Sb<sub>6</sub>S<sub>2</sub>Se<sub>4</sub>Te<sub>3</sub> [P1], neutral sulfur monovacancy (VS) (site 1 of 2), simulation box of 30 atoms / GW (G₀W₀@r2SCAN) (remark: doubtful) / calculated widest gap in the density of states around E<sub>F</sub>: 0.405 eV / calculated highest occupied to lowest unoccupied eigenvalue gap: 0.405 eV
copper(II) orthovanadate [P2<sub>1</sub>/c], substitutional silicon impurity at the vanadium site (Si<sub>V</sub>), substituted fraction x = 1/4 / HSE06 (remark: not the ground state) / calculated highest occupied to lowest unoccupied eigenvalue gap: 1.655 eV / total magnetic moment per cell: 5 Bohr magnetons / maximum local spin moment: 0.775 Bohr magnetons
LaZnSi [I41md], (110) surface, 6.0 Å film / r2SCAN / surface energy: 1.1 J m-2
MnS<sub>6</sub>F<sub>2</sub> [C2/m], 2D sheet, 1-layer / HSE12s (remark: not the ground state) / maximum local spin moment: 4.500 Bohr magnetons
Mn8Al7As [Fd-3m], far pair / HISS / density of states N(E) averaged over approximately E<sub>F</sub> ± 0.4 eV: 0.343 states/eV per atom / degree of spin polarisation around E<sub>F</sub>: -50.11 % / total magnetic moment per cell: 58.86 Bohr magnetons / maximum local spin moment: 3.989 Bohr magnetons
Ru<sub>3</sub>Sn<sub>2</sub>S<sub>2</sub> [R-3m], neutral antisite tin on the ruthenium sublattice (SnRu), 28-site supercell, all Δμ = 0 relative to the elemental phases / MACE-MPA-0 (machine-learned potential) / formation energy: 1.4 eV
V5MoSi2 [P-4m2], Ti substituting for V (site 1 of 2), 1 in 20 / SevenNet-l3i5 (machine-learned potential) / substitutional energy: -0.4 eV
ordered InSe<sub>0.75</sub>S<sub>0.25</sub>, 2D sheet / HSE03 (remark: doubtful) / EA: 4.2 eV
Ca2In [Pnma], (010) surface, 8.0 Å film / r2SCAN / work function φ: 3.2 eV
Sc8PdCu2 [C2/m], Ag substituting for Cu, 12.5% Ag / r2SCAN / density of states N(E) averaged over approximately E<sub>F</sub> ± 0.4 eV: 0.867 states/eV per atom
(11-20) RuRh<sub>2</sub>Pd surface [R-3m], thickness t = 6.7 Å / PET-OMat-S (machine-learned potential) / surface energy: 2.2 J m-2
Ba2ZrTiO6 [Fm-3m], neutral F interstitial, 30-atom cell, from the pure elements / HSE06 (remark: doubtful: it includes the strain energy of another functional's geometry) / formation energy: 0.7 eV